{"compound": "Rb₄Pd", "space_group": "P3̄m1, no. 164", "method": "r2SCAN+rVV10, from the Fermi surface", "mean plasma frequency [eV]": 3.22}
{"compound": "Na2TlW2Mo2O12", "space_group": "Pmma", "method": "r²SCAN", "density [g/cm³]": 7.12, "energy above competing phases [meV/atom]": 56, "cohesive energy [eV/atom]": 5.56, "states at Fermi level [per eV per atom]": 0.21}
{"compound": "Co4RhIr", "space_group": "P4/mmm", "method": "r²SCAN", "largest atomic moment [μB]": 2.19, "magnetisation [T]": 1.61, "size of the spin polarisation at Fermi level [%]": 67, "lead of parallel spins over the best other order [meV per magnetic atom]": 115.5}
{"compound": "rutile TaO2", "space_group": "P42/mnm", "method": "r2SCAN+rVV10", "shear modulus [GPa]": 108, "Young's modulus [GPa]": 287}
{"compound": "Mn₆Sc₂S₉", "space_group": "P3̄1m, no. 162", "method": "r²SCAN", "bulk modulus [GPa]": 73}
{"compound": "RhP₂", "space_group": "Pbca, no. 61", "method": "r²SCAN", "bulk modulus [GPa]": 179}
{"compound": "Hf₃Ni₃Bi₃Sb", "space_group": "R3c, no. 161", "method": "r2SCAN+rVV10 with the gap of HSE06, with independent particles", "film's extinction coefficient k at 248 nm": 2.99, "film's refractive index n at 248 nm": 2.09}
{"compound": "rhombohedral BiAlO₃", "space_group": "R3c, no. 161", "method": "HSE06", "calculated least direct gap [eV]": 4.11}
{"compound": "CoZn", "space_group": "C222₁, no. 20", "method": "r²SCAN", "magnetic moment [μB/atom]": 0.84}
{"compound": "CsNdO2", "space_group": "P63/mmc", "system": "temperature: 300", "method": "Boltzmann equation in r2SCAN+rVV10", "mean lattice thermal conductivity in r2SCAN with dispersion forces at 300 K [W/(m K)]": 6.41, "lattice thermal conductivity in its worst direction at 300 K by the Boltzmann equation in r2SCAN [W/(m K)]": 4.41, "ratio of the best direction's lattice thermal conductivity to the worst's at 300 K by the Boltzmann equation in r2SCAN": 1.68, "mean width of the phonons, as a share of their frequency, at 300 K by the Boltzmann equation in r2SCAN [%]": 2.30, "share of the lattice thermal conductivity that is tunnelling between modes at 300 K by the Boltzmann equation in r2SCAN [%]": 3.00}
{"compound": "MgTi₂O₄", "space_group": "P4₁, no. 76", "method": "r2SCAN+U", "volume [Å³/atom]": 11.2}
{"compound": "TiVGeSi3", "space_group": "P3112", "method": "r²SCAN", "bulk modulus [GPa]": 159}
{"compound": "BaW₆Br₃Cl₁₁", "space_group": "P1, no. 1", "method": "r²SCAN", "bulk modulus [GPa]": 7}
{"compound": "Mg₅CdS₆", "space_group": "C2/m, no. 12", "method": "HSE06", "calculated least direct gap [eV]": 3.08, "density [g/cm³]": 3.27, "energy above competing phases [meV/atom]": 35}
{"compound": "PtPHS", "space_group": "Pc", "method": "Meep, on r2SCAN with the gap of HSE06", "wire-grid extinction ratio at 248 nm [dB]": 43.5, "wire-grid transmittance at 248 nm [%]": 36}
{"compound": "chalcopyrite AgGaTe₂", "system": "temperature: 300", "method": "Boltzmann equation in r2SCAN+rVV10", "mean lattice thermal conductivity in r2SCAN with dispersion forces at 300 K [W/(m K)]": 1.56, "lattice thermal conductivity in its worst direction at 300 K by the Boltzmann equation in r2SCAN [W/(m K)]": 1.52, "ratio of the best direction's lattice thermal conductivity to the worst's at 300 K by the Boltzmann equation in r2SCAN": 1.04, "mean width of the phonons, as a share of their frequency, at 300 K by the Boltzmann equation in r2SCAN [%]": 3.33, "share of the lattice thermal conductivity that is tunnelling between modes at 300 K by the Boltzmann equation in r2SCAN [%]": 5.81, "experimental value": "thermal conductivity 1 W/(m K) (chalcopyrite, 300 K)"}
{"compound": "Rb₃In₃BiSb₂", "space_group": "P4/nmm, no. 129", "method": "r2SCAN+rVV10", "volume [Å³/atom]": 38.1}
{"compound": "Ag₂BeSiSe₄", "space_group": "I4̄, no. 82", "system": "donors: 10, acceptors: 10, bias: 0.3", "method": "HSE06 with spin-orbit coupling", "calculated excess of its least direct gap over that gap [eV]": 0.01, "density-of-states mass of the n side's electrons [mₑ]": 0.22}
{"compound": "ordered In₁.₅Al₀.₅F₃ (101̄1) surface", "space_group": "R3̄, no. 148", "method": "r²SCAN", "ionization potential [eV]": 5.27}
{"compound": "zinc-blende CdS", "space_group": "F4̄3m, no. 216", "method": "HSE06", "calculated band gap [eV]": 2.11, "experimental value": "band gap 2.4 eV (sphalerite)"}
{"compound": "NaZnSb (100) surface", "space_group": "Pnma, no. 62", "method": "r²SCAN", "ionization potential [eV]": 2.57}
{"compound": "TlCuHfTe₃", "space_group": "Pnma, no. 62", "method": "r2SCAN+rVV10", "lattice thermal conductivity along a at 300 K by the Boltzmann equation in r2SCAN [W/(m K)]": 0.21, "lattice thermal conductivity along b at 300 K by the Boltzmann equation in r2SCAN [W/(m K)]": 0.81, "lattice thermal conductivity along c at 300 K by the Boltzmann equation in r2SCAN [W/(m K)]": 0.37, "free path beyond which half of the heat is carried at 300 K by the Boltzmann equation in r2SCAN [nm]": 4.7, "mean lattice thermal conductivity with one isotope of each element at 300 K by the Boltzmann equation in r2SCAN [W/(m K)]": 0.46, "share of the heat-carrying phonons' scattering that is by four-phonon collisions at 300 K by the Boltzmann equation in r2SCAN [%]": 29.2}
{"compound": "D019 Fe₃Sn", "method": "r²SCAN", "density [g/cm³]": 8.39, "energy above competing phases [meV/atom]": 64, "cohesive energy [eV/atom]": 4.25, "states at Fermi level [per eV per atom]": 0.56}
{"compound": "AlTi₄N₅", "space_group": "I4/mmm, no. 139", "method": "PBEsol", "logarithmic mean energy of the phonons that couple [meV]": 35.9, "London penetration depth without defects [nm]": 42, "coherence length without defects [nm]": 34, "spread of the superconducting gap over the Fermi surface [%]": 34, "product of λ and the phonons' mean square energy [meV²]": 1440}
{"compound": "Ti₃Ag₃C₂", "space_group": "R3̄m, no. 166", "method": "phonons alone in r2SCAN, at 300 K", "mean free path of electrons at 300 K in r2SCAN [nm]": 14.5}
{"compound": "Tl₃AsTe₃", "space_group": "P2₁3, no. 198", "system": "temperature: 300", "method": "Boltzmann equation in r2SCAN+rVV10", "mean lattice thermal conductivity at 300 K by the Boltzmann equation in r2SCAN [W/(m K)]": 0.23, "lattice thermal conductivity in its worst direction at 300 K by the Boltzmann equation in r2SCAN [W/(m K)]": 0.23, "ratio of the best direction's lattice thermal conductivity to the worst's at 300 K by the Boltzmann equation in r2SCAN": 1.00, "mean width of the phonons, as a share of their frequency, in r2SCAN with dispersion forces at 300 K [%]": 7.0, "share of the lattice thermal conductivity that is tunnelling between modes in r2SCAN with dispersion forces at 300 K [%]": 56}
{"compound": "LN-type ZnSnO₃", "system": "temperature: 300, bands: hse06, carriers: electrons, doping: 19", "method": "AMSET (r2SCAN's bands fitted to HSE06's, with spin-orbit coupling)", "mobility of electrons at 300 K by AMSET [cm²/(V s)]": 184, "mobility of electrons at 300 K by AMSET along the second-best axis [cm²/(V s)]": 186, "share of polar phonons in the pure crystal's scattering of electrons at 300 K [%]": 94, "rate at which polar phonons scatter electrons in the pure crystal at 300 K [per ps]": 37.0, "mobility with 10¹⁹ electrons per cm³ at 300 K by AMSET [cm²/(V s)]": 173, "conductivity with 10¹⁹ electrons per cm³ at 300 K by AMSET [S/cm]": 277, "experimental value": "ZnSnO3 (amorphous): electron mobility 30 cm²/(V s) (film, equal parts ZnO and SnO2)"}
{"compound": "Zr₈S₁₃Cl", "space_group": "R3, no. 146", "method": "r2SCAN, from the Fermi surface", "mean plasma frequency [eV]": 1.71}
{"compound": "Cs3Ag2GaS4", "space_group": "P21/c", "method": "r2SCAN+rVV10", "magnetic moment [μB/atom]": 0.00}
{"compound": "NaTaSe₂", "space_group": "P6₃/mmc, no. 194", "system": "temperature: 300, bands: hse06, carriers: holes, doping: 19", "method": "AMSET without the carriers' screening of phonons (r2SCAN's bands fitted to HSE06's, with spin-orbit coupling)", "mobility of holes at 300 K by AMSET [cm²/(V s)]": 209, "mobility of holes at 300 K by AMSET along the second-best axis [cm²/(V s)]": 302, "share of polar phonons in the pure crystal's scattering of holes at 300 K [%]": 90, "rate at which polar phonons scatter holes in the pure crystal at 300 K [per ps]": 19.5, "mobility with 10¹⁹ holes per cm³ at 300 K by AMSET [cm²/(V s)]": 105, "conductivity with 10¹⁹ holes per cm³ at 300 K by AMSET [S/cm]": 169}
{"compound": "Ca₂TiO₄", "space_group": "Fd3̄m, no. 227", "system": "temperature: 300", "method": "r²SCAN", "lattice thermal conductivity in its best direction at 300 K by the Boltzmann equation in r2SCAN [W/(m K)]": 13.12, "mean lattice thermal conductivity with one isotope of each element at 300 K by the Boltzmann equation in r2SCAN [W/(m K)]": 13.27, "share of the heat-carrying phonons' scattering that is by four-phonon collisions at 300 K by the Boltzmann equation in r2SCAN [%]": 4.2, "free path beyond which half of the heat is carried at 300 K by the Boltzmann equation in r2SCAN [nm]": 57.2, "lattice thermal conductivity along a at 300 K by the Boltzmann equation in r2SCAN [W/(m K)]": 13.12, "lattice thermal conductivity along b at 300 K by the Boltzmann equation in r2SCAN [W/(m K)]": 13.12}
{"compound": "Mg₄VO₅", "space_group": "I4/mmm, no. 139", "system": "temperature: 300", "method": "Boltzmann equation in r2SCAN+U", "remark": "without scattering by spins", "mean lattice thermal conductivity in r2SCAN+U at 300 K [W/(m K)]": 31.7, "lattice thermal conductivity in its worst direction at 300 K by the Boltzmann equation in r2SCAN+U [W/(m K)]": 23.38, "ratio of the best direction's lattice thermal conductivity to the worst's at 300 K by the Boltzmann equation in r2SCAN+U": 1.54}